Computed values

- trigonal Te (space group #152), +1% isotropic strain within the (0001) plane: PET-MAD-S 1.6+D3(BJ) (machine-learned potential) lowest optical phonon at the zone centre (negative if imaginary) 87.38 cm⁻¹
- SnSiC2 (space group #115): GGA-PBEsol lowest optical phonon at the zone centre (negative if imaginary) 230.2 cm⁻¹, mean electronic relative permittivity 8.505, long-wavelength refractive index (mean over directions) 2.916, birefringence (extraordinary less ordinary index) 0.041
- ZrPtS4 (space group #12), +1.6% strain applied along the [001] axis: PET-OMAD-S+D3(BJ) (machine-learned potential) lowest optical phonon at the zone centre (negative if imaginary) -99.09 cm⁻¹
- anatase (TiO2), -1% isotropic strain within the (001) plane: GGA-PBEsol lowest optical phonon at the zone centre (negative if imaginary) 155.5 cm⁻¹, mean electronic relative permittivity 6.672, long-wavelength refractive index (mean over directions) 2.583, birefringence (extraordinary less ordinary index) -0.121; vs measured: unstrained TiO2 (anatase, I41/amd): electronic permittivity 6.25 (single crystal, from square of refractive index), refractive index 2.5 (rounded value), size of the birefringence 0.073 (at 589 nm, uniaxial negative)
- In2TeSe (space group #160): DFT-LDA lowest optical phonon at the zone centre (negative if imaginary) 36.38 cm⁻¹
- cristobalite-type GeO2 (space group #92): DFT-LDA lowest optical phonon at the zone centre (negative if imaginary) 84.36 cm⁻¹
- Hf5S9Se (space group P3m1): MACE-MPA-0+D3(BJ) (machine-learned potential) lowest optical phonon at the zone centre (negative if imaginary) 11.28 cm⁻¹
- TaWCN (space group #25): MACE-MPA-0 (machine-learned potential) lowest optical phonon at the zone centre (negative if imaginary) 93.43 cm⁻¹